Task: estimate the r2SCAN meta-GGA result for a (112)-oriented tetragonal Pd$_5$AlGe surface [P4/mmm, no. 123] (remark: on (112), with the saddle 0.74 eV below the gas).
Answer: activation barrier E$_a$ for dissociative adsorption of H$_2$S(g) calculated with the r2SCAN functional 0.00 eV